Relaxed structures from a DFT study of Bi at the Σ5 (210)[001] symmetric tilt grain boundary in bcc Mo

They can include metastable forms and reference structures, such as a clean host or a free molecule. Learned potentials proposed many of the starting structures, and made any amorphous part.

A periodic cell (1 Bi and 145 Mo atoms), relaxed in r2SCAN with the first 21 atoms held:
146
Lattice="12.6031 0 0 0 7.0453 0 0 0 26.1918" pbc="T T T"
Mo 9.452 1.679 0
Mo 4.401 1.765 0.131
Mo 6.965 1.769 0.29
Mo 2.405 4.184 1.033
Mo 5.536 4.225 1.046
Mo 8.645 4.182 1.039
Mo 11.814 4.15 1.012
Mo 0.781 6.439 1.406
Mo 10.29 6.401 1.434
Mo 7.126 6.347 1.508
Mo 3.927 6.376 1.476
Mo 11.779 6.347 24.684
Mo 2.375 6.376 24.716
Mo 5.52 6.439 24.786
Mo 8.614 6.401 24.758
Mo 0.765 4.225 25.146
Mo 3.897 4.184 25.158
Mo 7.091 4.15 25.18
Mo 10.26 4.182 25.152
Mo 11.94 1.769 25.902
Mo 1.901 1.765 26.061
Mo 11.812 1.415 2.279
Mo 2.423 1.402 2.363
Mo 8.661 1.386 2.448
Mo 5.529 1.383 2.48
Mo 0.806 3.514 3.022
Mo 10.239 3.517 3.04
Mo 3.97 3.528 3.057
Mo 7.094 3.519 3.078
Mo 5.524 5.646 3.726
Mo 8.682 5.646 3.724
Mo 2.366 5.656 3.697
Mo 11.828 5.654 3.666
Mo 0.792 0.68 4.4
Mo 3.938 0.682 4.428
Mo 7.101 0.681 4.45
Mo 10.261 0.676 4.422
Mo 2.361 2.815 5.128
Mo 11.821 2.818 5.128
Mo 5.519 2.828 5.174
Mo 8.676 2.814 5.164
Mo 0.791 4.913 5.798
Mo 3.94 4.928 5.829
Mo 7.1 4.927 5.844
Mo 10.25 4.912 5.817
Mo 2.354 7.035 6.527
Mo 5.517 7.034 6.546
Mo 11.819 7.021 6.512
Mo 8.682 7.029 6.557
Mo 0.786 2.077 7.218
Mo 3.934 2.088 7.246
Mo 10.247 2.072 7.235
Mo 7.096 2.086 7.261
Mo 2.372 4.194 7.899
Mo 5.514 4.205 7.93
Mo 8.656 4.191 7.936
Mo 11.813 4.177 7.928
Mo 0.803 6.332 8.596
Mo 3.936 6.338 8.649
Mo 10.214 6.323 8.629
Mo 7.092 6.336 8.663
Mo 11.807 1.333 9.38
Mo 2.358 1.386 9.372
Mo 5.509 1.384 9.376
Mo 8.662 1.367 9.398
Mo 0.832 3.446 9.958
Mo 10.188 3.438 9.979
Mo 3.944 3.517 10.013
Mo 7.059 3.5 10.029
Mo 2.389 5.646 10.648
Mo 5.511 5.652 10.632
Mo 8.576 5.624 10.741
Bi 11.822 5.632 10.882
Mo 3.929 0.721 11.614
Mo 7.104 0.686 11.652
Mo 0.814 0.8 11.765
Mo 10.196 0.766 11.802
Mo 2.385 2.902 12.068
Mo 5.497 2.852 12.065
Mo 8.625 2.895 12.074
Mo 11.825 2.85 12.052
Mo 4.053 5.322 12.835
Mo 6.579 5.37 13.027
Mo 1.614 5.438 13.163
Mo 9.038 5.339 13.289
Mo 11.671 5.281 13.582
Mo 0.761 2.927 14.148
Mo 3.932 2.94 14.13
Mo 7.115 2.922 14.146
Mo 10.253 2.909 14.146
Mo 2.405 0.706 14.526
Mo 5.49 0.658 14.539
Mo 8.632 0.736 14.568
Mo 11.844 0.78 14.568
Mo 3.932 5.664 15.408
Mo 7.138 5.688 15.515
Mo 0.767 5.697 15.579
Mo 10.234 5.713 15.616
Mo 2.351 3.558 16.158
Mo 5.52 3.558 16.157
Mo 8.679 3.553 16.186
Mo 11.801 3.552 16.211
Mo 0.797 1.433 16.817
Mo 3.947 1.416 16.793
Mo 7.08 1.425 16.824
Mo 10.232 1.438 16.83
Mo 2.379 6.393 17.537
Mo 5.511 6.386 17.537
Mo 8.646 6.393 17.568
Mo 11.816 6.398 17.569
Mo 3.942 4.248 18.241
Mo 0.792 4.248 18.269
Mo 7.082 4.248 18.276
Mo 10.232 4.245 18.294
Mo 2.368 2.14 18.934
Mo 5.507 2.141 18.941
Mo 8.648 2.138 18.957
Mo 11.809 2.134 18.956
Mo 3.945 0.028 19.644
Mo 0.797 0.033 19.651
Mo 7.072 0.031 19.675
Mo 10.22 0.03 19.666
Mo 2.368 4.967 20.358
Mo 5.507 4.961 20.373
Mo 8.648 4.963 20.381
Mo 11.81 4.968 20.36
Mo 0.784 2.858 21.022
Mo 3.934 2.856 21.047
Mo 10.223 2.854 21.046
Mo 7.072 2.855 21.077
Mo 11.803 0.711 21.748
Mo 2.365 0.716 21.753
Mo 5.503 0.717 21.781
Mo 8.636 0.712 21.778
Mo 0.784 5.67 22.468
Mo 3.933 5.682 22.492
Mo 7.071 5.687 22.526
Mo 10.222 5.67 22.488
Mo 2.336 3.548 23.126
Mo 11.816 3.538 23.114
Mo 5.494 3.545 23.157
Mo 8.662 3.542 23.152
Mo 0.774 1.396 23.717
Mo 10.24 1.404 23.747
Mo 3.878 1.417 23.823
Mo 7.082 1.431 23.919

A slab (1 Bi and 145 Mo atoms), relaxed in r2SCAN with the first 21 atoms held:
146
Lattice="12.6031 0 0 0 7.0453 0 0 0 38.36" pbc="T T F"
Mo 2.376 6.385 17.696
Mo 5.518 6.445 17.735
Mo 8.611 6.407 17.716
Mo 11.773 6.369 17.674
Mo 0.765 4.234 18.107
Mo 3.894 4.19 18.112
Mo 7.087 4.167 18.13
Mo 10.257 4.192 18.113
Mo 11.947 1.785 18.876
Mo 1.913 1.766 19.008
Mo 9.458 1.677 19.153
Mo 4.397 1.759 19.28
Mo 6.964 1.787 19.431
Mo 2.398 4.194 20.187
Mo 5.528 4.236 20.19
Mo 8.638 4.195 20.188
Mo 11.805 4.174 20.171
Mo 0.776 6.447 20.563
Mo 3.915 6.391 20.597
Mo 7.118 6.372 20.633
Mo 10.282 6.41 20.575
Mo 5.482 4.863 6.501
Mo 8.651 4.861 6.497
Mo 0.768 2.693 7.14
Mo 3.972 2.865 7.114
Mo 7.067 2.87 7.06
Mo 10.162 2.868 7.11
Mo 2.329 0.792 7.703
Mo 5.486 0.786 7.722
Mo 8.65 0.785 7.717
Mo 11.809 0.793 7.7
Mo 7.067 5.638 8.32
Mo 3.933 5.657 8.335
Mo 10.203 5.659 8.33
Mo 0.767 5.749 8.42
Mo 2.341 3.552 9.049
Mo 11.796 3.554 9.044
Mo 5.494 3.53 9.12
Mo 8.642 3.529 9.116
Mo 0.768 1.427 9.795
Mo 3.904 1.416 9.778
Mo 7.067 1.398 9.782
Mo 10.232 1.416 9.771
Mo 2.332 6.349 10.46
Mo 5.479 6.349 10.503
Mo 8.656 6.349 10.498
Mo 11.806 6.349 10.456
Mo 0.768 4.24 11.177
Mo 3.912 4.248 11.19
Mo 7.067 4.25 11.216
Mo 10.225 4.248 11.18
Mo 2.347 2.128 11.891
Mo 5.497 2.128 11.915
Mo 8.637 2.127 11.91
Mo 11.792 2.127 11.886
Mo 0.77 0.017 12.575
Mo 3.926 0.021 12.604
Mo 7.066 0.026 12.629
Mo 10.209 0.02 12.591
Mo 2.347 4.963 13.306
Mo 5.496 4.954 13.329
Mo 8.637 4.955 13.322
Mo 11.793 4.963 13.296
Mo 7.067 2.85 14.027
Mo 0.768 2.857 13.96
Mo 3.921 2.854 13.999
Mo 10.214 2.856 13.978
Mo 2.351 0.713 14.714
Mo 5.496 0.71 14.736
Mo 8.633 0.708 14.725
Mo 11.792 0.712 14.699
Mo 0.769 5.675 15.411
Mo 3.923 5.68 15.441
Mo 10.214 5.675 15.427
Mo 7.066 5.685 15.47
Mo 5.486 3.544 16.111
Mo 8.66 3.546 16.102
Mo 2.324 3.555 16.086
Mo 11.808 3.55 16.071
Mo 0.764 1.406 16.666
Mo 10.239 1.411 16.7
Mo 3.875 1.42 16.77
Mo 7.082 1.432 16.865
Mo 11.808 1.438 21.44
Mo 2.417 1.422 21.521
Mo 5.529 1.408 21.63
Mo 8.657 1.414 21.605
Mo 0.801 3.546 22.185
Mo 3.968 3.555 22.215
Mo 7.09 3.55 22.23
Mo 10.234 3.552 22.197
Mo 11.829 5.689 22.832
Mo 2.369 5.682 22.852
Mo 5.524 5.675 22.886
Mo 8.681 5.678 22.878
Mo 0.794 0.713 23.561
Mo 3.941 0.712 23.585
Mo 7.102 0.715 23.604
Mo 10.261 0.711 23.571
Mo 2.371 2.856 24.29
Mo 5.524 2.861 24.339
Mo 8.68 2.855 24.329
Mo 11.825 2.853 24.278
Mo 0.795 4.953 24.963
Mo 3.945 4.963 24.988
Mo 7.102 4.963 25.001
Mo 10.256 4.958 24.984
Mo 2.369 0.031 25.682
Mo 5.522 0.025 25.718
Mo 8.685 0.02 25.721
Mo 11.83 0.026 25.676
Mo 0.798 2.133 26.381
Mo 3.945 2.13 26.398
Mo 7.104 2.133 26.419
Mo 10.255 2.13 26.412
Mo 8.675 4.247 27.127
Mo 2.373 4.254 27.088
Mo 5.532 4.25 27.125
Mo 11.825 4.252 27.091
Mo 3.958 6.347 27.82
Mo 0.796 6.352 27.769
Mo 7.096 6.352 27.825
Mo 10.239 6.35 27.824
Mo 2.372 1.404 28.523
Mo 5.544 1.415 28.537
Mo 8.675 1.41 28.529
Mo 11.818 1.411 28.516
Mo 0.806 3.528 29.172
Mo 3.949 3.524 29.199
Mo 10.251 3.54 29.237
Mo 7.099 3.556 29.26
Mo 8.642 5.721 29.935
Mo 11.875 5.675 29.909
Mo 2.383 5.647 29.979
Mo 5.516 5.674 29.965
Mo 7.089 0.75 30.587
Mo 10.236 0.744 30.629
Mo 0.818 0.77 30.566
Mo 3.962 0.795 30.606
Mo 8.737 2.815 31.151
Mo 11.88 2.836 31.172
Mo 2.353 2.879 31.245
Mo 5.457 2.86 31.188
Mo 0.777 4.85 31.833
Mo 3.914 4.882 31.814
Bi 10.275 5.148 32.361

A slab (1 Bi and 146 Mo atoms), relaxed in r2SCAN with the first 21 atoms held:
147
Lattice="12.6031 0 0 0 7.0453 0 0 0 38.36" pbc="T T F"
Mo 2.376 6.385 17.696
Mo 5.518 6.445 17.735
Mo 8.611 6.407 17.716
Mo 11.773 6.369 17.674
Mo 0.765 4.234 18.107
Mo 3.894 4.19 18.112
Mo 7.087 4.167 18.13
Mo 10.257 4.192 18.113
Mo 11.947 1.785 18.876
Mo 1.913 1.766 19.008
Mo 9.458 1.677 19.153
Mo 4.397 1.759 19.28
Mo 6.964 1.787 19.431
Mo 2.398 4.194 20.187
Mo 5.528 4.236 20.19
Mo 8.638 4.195 20.188
Mo 11.805 4.174 20.171
Mo 0.776 6.447 20.563
Mo 3.915 6.391 20.597
Mo 7.118 6.372 20.633
Mo 10.282 6.41 20.575
Mo 5.481 4.864 6.501
Mo 8.65 4.862 6.497
Mo 0.768 2.694 7.139
Mo 3.972 2.866 7.113
Mo 7.067 2.871 7.06
Mo 10.162 2.869 7.109
Mo 2.329 0.793 7.703
Mo 5.486 0.787 7.721
Mo 8.65 0.787 7.717
Mo 11.809 0.794 7.7
Mo 7.067 5.639 8.32
Mo 3.933 5.658 8.335
Mo 10.203 5.66 8.33
Mo 0.767 5.75 8.42
Mo 2.341 3.554 9.048
Mo 11.796 3.555 9.044
Mo 5.494 3.531 9.12
Mo 8.642 3.531 9.116
Mo 0.767 1.429 9.794
Mo 3.904 1.417 9.778
Mo 7.067 1.399 9.782
Mo 10.232 1.417 9.771
Mo 2.331 6.35 10.46
Mo 5.479 6.351 10.503
Mo 8.656 6.35 10.498
Mo 11.806 6.351 10.455
Mo 0.767 4.241 11.177
Mo 3.912 4.249 11.189
Mo 10.224 4.25 11.18
Mo 7.067 4.251 11.216
Mo 2.346 2.129 11.891
Mo 5.497 2.129 11.915
Mo 8.637 2.128 11.91
Mo 11.792 2.128 11.886
Mo 0.77 0.018 12.575
Mo 3.926 0.022 12.604
Mo 7.065 0.027 12.629
Mo 10.208 0.021 12.59
Mo 2.346 4.965 13.306
Mo 5.496 4.955 13.329
Mo 8.637 4.956 13.322
Mo 11.792 4.965 13.296
Mo 0.768 2.857 13.96
Mo 3.921 2.856 13.999
Mo 7.066 2.851 14.027
Mo 10.214 2.857 13.978
Mo 2.351 0.714 14.714
Mo 5.496 0.711 14.736
Mo 8.633 0.708 14.725
Mo 11.792 0.713 14.699
Mo 0.769 5.676 15.411
Mo 3.923 5.682 15.441
Mo 10.214 5.676 15.427
Mo 7.065 5.686 15.47
Mo 5.486 3.545 16.111
Mo 8.659 3.547 16.103
Mo 2.324 3.555 16.085
Mo 11.808 3.551 16.071
Mo 0.764 1.407 16.666
Mo 10.239 1.412 16.7
Mo 3.874 1.421 16.77
Mo 7.082 1.433 16.865
Mo 11.808 1.436 21.444
Mo 2.417 1.422 21.524
Mo 5.527 1.409 21.633
Mo 8.655 1.413 21.603
Mo 0.803 3.543 22.182
Mo 7.088 3.549 22.225
Mo 3.967 3.557 22.214
Mo 10.234 3.551 22.195
Mo 11.831 5.686 22.835
Mo 2.368 5.682 22.863
Mo 5.52 5.676 22.888
Mo 8.68 5.678 22.874
Mo 0.797 0.712 23.567
Mo 3.938 0.712 23.585
Mo 7.099 0.714 23.602
Mo 10.264 0.709 23.565
Mo 2.37 2.855 24.303
Mo 5.521 2.863 24.342
Mo 8.679 2.858 24.32
Mo 11.831 2.854 24.278
Mo 0.799 4.947 24.964
Mo 3.939 4.962 24.998
Mo 7.099 4.961 24.99
Mo 10.259 4.958 24.977
Mo 2.365 0.028 25.704
Mo 5.518 0.023 25.719
Mo 8.683 0.024 25.71
Mo 11.836 0.027 25.676
Mo 0.799 2.138 26.394
Mo 3.939 2.126 26.41
Mo 7.099 2.135 26.411
Mo 10.259 2.125 26.387
Mo 2.374 4.255 27.119
Mo 5.525 4.256 27.127
Mo 8.672 4.253 27.111
Mo 11.832 4.255 27.093
Mo 7.105 6.344 27.812
Mo 10.24 6.348 27.811
Mo 0.791 6.355 27.777
Mo 3.962 6.357 27.839
Mo 2.377 1.408 28.549
Mo 5.552 1.426 28.514
Mo 8.669 1.423 28.525
Mo 11.808 1.411 28.508
Mo 0.795 3.526 29.206
Mo 3.957 3.51 29.227
Mo 10.25 3.524 29.184
Mo 7.104 3.566 29.243
Mo 5.544 5.689 29.947
Mo 8.676 5.688 29.948
Mo 2.378 5.644 29.975
Mo 11.812 5.649 29.955
Mo 0.729 0.745 30.594
Mo 4.023 0.782 30.641
Mo 7.106 0.767 30.551
Mo 10.234 0.807 30.581
Mo 5.508 2.847 31.198
Mo 8.738 2.871 31.191
Mo 2.343 2.866 31.348
Mo 11.83 2.876 31.267
Mo 3.901 4.915 31.809
Mo 10.296 4.862 31.805
Mo 0.809 4.86 31.857
Bi 2.354 0.203 32.943

A slab (1 Bi and 146 Mo atoms), relaxed in r2SCAN with the first 21 atoms held:
147
Lattice="12.6031 0 0 0 7.0453 0 0 0 38.36" pbc="T T F"
Mo 2.376 6.385 17.696
Mo 5.518 6.445 17.735
Mo 8.611 6.407 17.716
Mo 11.773 6.369 17.674
Mo 0.765 4.234 18.107
Mo 3.894 4.19 18.112
Mo 7.087 4.167 18.13
Mo 10.257 4.192 18.113
Mo 11.947 1.785 18.876
Mo 1.913 1.766 19.008
Mo 9.458 1.677 19.153
Mo 4.397 1.759 19.28
Mo 6.964 1.787 19.431
Mo 2.398 4.194 20.187
Mo 5.528 4.236 20.19
Mo 8.638 4.195 20.188
Mo 11.805 4.174 20.171
Mo 0.776 6.447 20.563
Mo 3.915 6.391 20.597
Mo 7.118 6.372 20.633
Mo 10.282 6.41 20.575
Bi 2.366 5.14 5.938
Mo 5.479 4.847 6.464
Mo 8.609 4.882 6.488
Mo 0.824 2.808 7.144
Mo 3.976 2.833 7.125
Mo 7.05 2.875 7.056
Mo 10.152 2.857 7.114
Mo 2.326 0.743 7.662
Mo 11.782 0.749 7.71
Mo 5.513 0.768 7.732
Mo 8.658 0.793 7.699
Mo 7.078 5.643 8.322
Mo 10.209 5.671 8.338
Mo 0.731 5.721 8.361
Mo 3.968 5.676 8.388
Mo 11.792 3.554 9.039
Mo 2.342 3.54 9.054
Mo 5.501 3.526 9.127
Mo 8.644 3.522 9.106
Mo 0.764 1.411 9.765
Mo 3.91 1.411 9.778
Mo 7.068 1.401 9.781
Mo 10.235 1.413 9.768
Mo 5.493 6.35 10.529
Mo 8.652 6.344 10.487
Mo 2.329 6.351 10.467
Mo 11.788 6.351 10.474
Mo 0.764 4.246 11.165
Mo 10.224 4.248 11.181
Mo 3.918 4.252 11.2
Mo 7.069 4.251 11.219
Mo 2.346 2.13 11.88
Mo 5.495 2.131 11.916
Mo 8.639 2.128 11.908
Mo 11.794 2.131 11.881
Mo 0.771 0.019 12.57
Mo 3.925 0.025 12.607
Mo 7.067 0.03 12.632
Mo 10.212 0.022 12.588
Mo 2.347 4.962 13.304
Mo 5.495 4.95 13.335
Mo 8.639 4.954 13.322
Mo 11.793 4.961 13.299
Mo 0.768 2.857 13.955
Mo 3.917 2.852 14.001
Mo 7.066 2.853 14.029
Mo 10.215 2.855 13.976
Mo 2.349 0.712 14.713
Mo 5.495 0.71 14.737
Mo 8.633 0.707 14.726
Mo 11.792 0.713 14.696
Mo 0.769 5.675 15.41
Mo 3.923 5.681 15.441
Mo 10.216 5.675 15.425
Mo 7.066 5.685 15.472
Mo 5.486 3.544 16.114
Mo 8.66 3.546 16.102
Mo 11.808 3.548 16.071
Mo 2.323 3.554 16.084
Mo 0.764 1.406 16.666
Mo 10.239 1.411 16.7
Mo 3.873 1.421 16.771
Mo 7.083 1.432 16.863
Mo 11.807 1.435 21.444
Mo 2.417 1.423 21.524
Mo 5.529 1.41 21.633
Mo 8.655 1.415 21.605
Mo 0.802 3.542 22.18
Mo 7.088 3.55 22.226
Mo 3.968 3.557 22.212
Mo 10.234 3.552 22.196
Mo 11.829 5.687 22.836
Mo 2.368 5.682 22.859
Mo 5.521 5.677 22.888
Mo 8.68 5.678 22.877
Mo 0.795 0.711 23.564
Mo 3.939 0.713 23.582
Mo 7.102 0.715 23.604
Mo 10.263 0.71 23.569
Mo 2.37 2.856 24.297
Mo 5.522 2.864 24.341
Mo 8.68 2.859 24.326
Mo 11.828 2.855 24.279
Mo 0.795 4.948 24.96
Mo 3.942 4.964 24.992
Mo 7.101 4.963 24.993
Mo 10.257 4.959 24.981
Mo 2.364 0.029 25.695
Mo 5.521 0.027 25.722
Mo 8.683 0.025 25.715
Mo 11.832 0.029 25.681
Mo 0.797 2.135 26.387
Mo 3.942 2.124 26.401
Mo 7.101 2.133 26.417
Mo 10.257 2.123 26.395
Mo 2.371 4.255 27.1
Mo 5.529 4.255 27.125
Mo 8.672 4.254 27.118
Mo 11.826 4.253 27.092
Mo 0.796 6.348 27.772
Mo 7.101 6.346 27.824
Mo 3.958 6.352 27.829
Mo 10.241 6.351 27.822
Mo 2.376 1.409 28.537
Mo 5.536 1.426 28.535
Mo 8.666 1.425 28.53
Mo 11.823 1.408 28.531
Mo 0.798 3.533 29.183
Mo 3.951 3.528 29.198
Mo 10.248 3.527 29.192
Mo 7.1 3.57 29.246
Mo 2.379 5.657 29.972
Mo 5.527 5.7 29.958
Mo 8.673 5.699 29.954
Mo 11.82 5.655 29.968
Mo 0.798 0.771 30.572
Mo 3.967 0.805 30.61
Mo 7.1 0.768 30.575
Mo 10.231 0.804 30.605
Mo 5.474 2.874 31.193
Mo 8.726 2.873 31.19
Mo 2.351 2.885 31.272
Mo 11.847 2.882 31.269
Mo 3.91 4.893 31.801
Mo 10.29 4.894 31.797
Mo 0.795 4.777 31.854

A slab (1 Bi and 145 Mo atoms), relaxed in r2SCAN with the first 21 atoms held:
146
Lattice="12.6031 0 0 0 7.0453 0 0 0 38.36" pbc="T T F"
Mo 2.376 6.385 17.696
Mo 5.518 6.445 17.735
Mo 8.611 6.407 17.716
Mo 11.773 6.369 17.674
Mo 0.765 4.234 18.107
Mo 3.894 4.19 18.112
Mo 7.087 4.167 18.13
Mo 10.257 4.192 18.113
Mo 11.947 1.785 18.876
Mo 1.913 1.766 19.008
Mo 9.458 1.677 19.153
Mo 4.397 1.759 19.28
Mo 6.964 1.787 19.431
Mo 2.398 4.194 20.187
Mo 5.528 4.236 20.19
Mo 8.638 4.195 20.188
Mo 11.805 4.174 20.171
Mo 0.776 6.447 20.563
Mo 3.915 6.391 20.597
Mo 7.118 6.372 20.633
Mo 10.282 6.41 20.575
Mo 5.482 4.863 6.501
Mo 8.651 4.861 6.497
Mo 0.768 2.692 7.139
Mo 3.972 2.864 7.113
Mo 7.067 2.869 7.061
Mo 10.162 2.868 7.11
Mo 2.329 0.792 7.703
Mo 5.486 0.786 7.721
Mo 8.65 0.785 7.717
Mo 11.809 0.793 7.7
Mo 7.067 5.638 8.321
Mo 3.934 5.657 8.335
Mo 10.203 5.658 8.331
Mo 0.767 5.749 8.42
Mo 2.341 3.552 9.048
Mo 11.796 3.554 9.044
Mo 5.494 3.53 9.12
Mo 8.642 3.529 9.116
Mo 0.768 1.427 9.795
Mo 3.904 1.416 9.778
Mo 7.067 1.397 9.782
Mo 10.232 1.416 9.771
Mo 2.332 6.349 10.46
Mo 5.479 6.349 10.503
Mo 8.656 6.349 10.498
Mo 11.806 6.349 10.455
Mo 0.767 4.24 11.177
Mo 3.912 4.248 11.19
Mo 7.067 4.25 11.216
Mo 10.224 4.248 11.18
Mo 2.347 2.128 11.891
Mo 5.497 2.128 11.915
Mo 8.637 2.127 11.91
Mo 11.792 2.127 11.886
Mo 0.77 0.017 12.575
Mo 3.926 0.021 12.604
Mo 7.066 0.026 12.629
Mo 10.209 0.02 12.591
Mo 2.347 4.963 13.306
Mo 5.496 4.954 13.329
Mo 8.637 4.955 13.322
Mo 11.793 4.963 13.296
Mo 7.067 2.85 14.027
Mo 0.768 2.857 13.96
Mo 3.921 2.854 13.999
Mo 10.214 2.856 13.978
Mo 2.351 0.713 14.714
Mo 5.496 0.71 14.736
Mo 8.633 0.707 14.725
Mo 11.792 0.712 14.699
Mo 0.769 5.675 15.411
Mo 3.924 5.681 15.441
Mo 10.214 5.674 15.428
Mo 7.066 5.685 15.47
Mo 5.486 3.544 16.111
Mo 8.66 3.546 16.102
Mo 2.324 3.555 16.086
Mo 11.808 3.55 16.071
Mo 0.764 1.406 16.666
Mo 10.239 1.411 16.7
Mo 3.874 1.421 16.77
Mo 7.082 1.431 16.866
Mo 11.81 1.435 21.437
Mo 2.417 1.423 21.519
Mo 5.529 1.409 21.633
Mo 8.657 1.413 21.605
Mo 0.803 3.545 22.187
Mo 3.968 3.555 22.213
Mo 7.089 3.55 22.23
Mo 10.235 3.55 22.196
Mo 11.828 5.69 22.831
Mo 2.37 5.685 22.856
Mo 5.524 5.677 22.888
Mo 8.679 5.678 22.878
Mo 0.796 0.709 23.559
Mo 3.942 0.716 23.592
Mo 7.102 0.715 23.604
Mo 10.261 0.713 23.579
Mo 2.369 2.855 24.288
Mo 5.526 2.861 24.342
Mo 8.677 2.857 24.328
Mo 11.83 2.853 24.27
Mo 0.796 4.953 24.961
Mo 3.944 4.959 24.992
Mo 7.102 4.97 25.005
Mo 10.257 4.954 24.981
Mo 2.365 0.03 25.693
Mo 5.525 0.029 25.722
Mo 8.68 0.028 25.715
Mo 11.831 0.03 25.679
Mo 0.797 2.138 26.373
Mo 3.953 2.128 26.414
Mo 7.102 2.134 26.424
Mo 10.248 2.127 26.408
Mo 2.374 4.25 27.089
Mo 5.533 4.25 27.116
Mo 8.67 4.248 27.109
Mo 11.825 4.248 27.081
Mo 3.961 6.346 27.82
Mo 10.24 6.345 27.813
Mo 0.797 6.354 27.761
Mo 7.101 6.365 27.854
Mo 2.373 1.404 28.541
Mo 5.532 1.429 28.544
Mo 8.671 1.429 28.538
Mo 11.826 1.403 28.537
Mo 0.799 3.546 29.174
Mo 3.945 3.543 29.192
Mo 10.255 3.542 29.187
Mo 7.101 3.546 29.255
Mo 5.493 5.663 29.912
Mo 8.709 5.662 29.906
Mo 2.367 5.663 29.955
Mo 11.834 5.662 29.951
Mo 0.799 0.774 30.557
Mo 3.989 0.788 30.583
Mo 10.21 0.786 30.577
Mo 5.394 2.987 31.19
Mo 8.808 2.986 31.187
Bi 7.102 0.59 31.293
Mo 2.342 2.898 31.274
Mo 11.858 2.896 31.272
Mo 3.856 4.896 31.816
Mo 10.345 4.897 31.812
Mo 0.796 4.75 31.877

A slab (1 Bi and 145 Mo atoms), relaxed in r2SCAN with the first 21 atoms held:
146
Lattice="12.6031 0 0 0 7.0453 0 0 0 38.36" pbc="T T F"
Mo 2.376 6.385 17.696
Mo 5.518 6.445 17.735
Mo 8.611 6.407 17.716
Mo 11.773 6.369 17.674
Mo 0.765 4.234 18.107
Mo 3.894 4.19 18.112
Mo 7.087 4.167 18.13
Mo 10.257 4.192 18.113
Mo 11.947 1.785 18.876
Mo 1.913 1.766 19.008
Mo 9.458 1.677 19.153
Mo 4.397 1.759 19.28
Mo 6.964 1.787 19.431
Mo 2.398 4.194 20.187
Mo 5.528 4.236 20.19
Mo 8.638 4.195 20.188
Mo 11.805 4.174 20.171
Mo 0.776 6.447 20.563
Mo 3.915 6.391 20.597
Mo 7.118 6.372 20.633
Mo 10.282 6.41 20.575
Bi 8.683 5.136 5.966
Mo 5.513 4.878 6.494
Mo 7.031 2.828 7.13
Mo 10.145 2.781 7.149
Mo 3.975 2.878 7.118
Mo 0.77 2.697 7.153
Mo 8.645 0.73 7.669
Mo 2.329 0.771 7.723
Mo 5.464 0.798 7.72
Mo 11.811 0.777 7.707
Mo 3.928 5.643 8.322
Mo 7.008 5.65 8.381
Mo 0.79 5.734 8.427
Mo 10.244 5.692 8.38
Mo 11.796 3.542 9.031
Mo 2.333 3.553 9.043
Mo 5.484 3.533 9.127
Mo 8.644 3.544 9.063
Mo 0.755 1.417 9.801
Mo 3.903 1.411 9.78
Mo 7.07 1.402 9.786
Mo 10.221 1.406 9.777
Mo 2.329 6.348 10.474
Mo 8.653 6.349 10.485
Mo 11.808 6.348 10.465
Mo 5.48 6.352 10.5
Mo 0.763 4.234 11.18
Mo 3.906 4.246 11.198
Mo 7.066 4.249 11.217
Mo 10.221 4.239 11.177
Mo 2.343 2.134 11.895
Mo 5.495 2.129 11.915
Mo 8.636 2.135 11.887
Mo 11.788 2.127 11.887
Mo 0.768 0.014 12.586
Mo 3.921 0.022 12.611
Mo 7.065 0.023 12.631
Mo 10.206 0.014 12.585
Mo 2.345 4.963 13.311
Mo 5.495 4.957 13.323
Mo 8.636 4.954 13.316
Mo 11.79 4.965 13.291
Mo 7.067 2.849 14.028
Mo 0.766 2.855 13.965
Mo 3.92 2.855 14.004
Mo 10.211 2.852 13.978
Mo 2.35 0.713 14.711
Mo 5.496 0.711 14.736
Mo 8.632 0.709 14.721
Mo 11.79 0.713 14.701
Mo 0.767 5.673 15.416
Mo 3.922 5.68 15.448
Mo 10.213 5.674 15.426
Mo 7.066 5.687 15.474
Mo 5.487 3.548 16.106
Mo 8.659 3.548 16.099
Mo 11.806 3.55 16.069
Mo 2.323 3.552 16.083
Mo 0.764 1.404 16.671
Mo 10.236 1.411 16.701
Mo 3.876 1.42 16.773
Mo 7.081 1.435 16.868
Mo 11.807 1.435 21.444
Mo 2.417 1.422 21.523
Mo 5.528 1.409 21.633
Mo 8.655 1.414 21.605
Mo 0.802 3.542 22.181
Mo 7.088 3.549 22.226
Mo 3.967 3.556 22.212
Mo 10.234 3.551 22.196
Mo 11.829 5.686 22.835
Mo 2.368 5.681 22.859
Mo 5.521 5.676 22.888
Mo 8.68 5.678 22.877
Mo 0.795 0.711 23.564
Mo 3.939 0.712 23.581
Mo 7.102 0.714 23.604
Mo 10.263 0.709 23.569
Mo 2.369 2.855 24.297
Mo 5.522 2.863 24.341
Mo 8.679 2.859 24.326
Mo 11.828 2.854 24.278
Mo 0.795 4.947 24.959
Mo 3.942 4.963 24.992
Mo 7.101 4.961 24.993
Mo 10.257 4.958 24.981
Mo 2.364 0.028 25.695
Mo 5.521 0.026 25.722
Mo 8.682 0.024 25.714
Mo 11.831 0.028 25.68
Mo 0.796 2.134 26.387
Mo 3.941 2.123 26.401
Mo 7.101 2.131 26.417
Mo 10.257 2.122 26.395
Mo 2.371 4.254 27.1
Mo 5.529 4.254 27.125
Mo 8.672 4.253 27.118
Mo 11.826 4.252 27.092
Mo 0.796 6.347 27.771
Mo 7.1 6.345 27.824
Mo 10.241 6.35 27.822
Mo 3.957 6.351 27.829
Mo 2.375 1.408 28.536
Mo 5.535 1.425 28.535
Mo 8.666 1.424 28.53
Mo 11.822 1.407 28.531
Mo 0.798 3.532 29.182
Mo 3.95 3.526 29.197
Mo 10.248 3.526 29.192
Mo 7.1 3.569 29.246
Mo 2.378 5.655 29.972
Mo 5.527 5.699 29.957
Mo 8.673 5.698 29.953
Mo 11.82 5.654 29.968
Mo 0.797 0.77 30.572
Mo 3.967 0.804 30.61
Mo 7.099 0.766 30.575
Mo 10.231 0.803 30.605
Mo 5.474 2.873 31.192
Mo 8.726 2.872 31.19
Mo 2.351 2.884 31.272
Mo 11.846 2.881 31.269
Mo 3.909 4.892 31.801
Mo 10.29 4.893 31.797
Mo 0.795 4.776 31.854
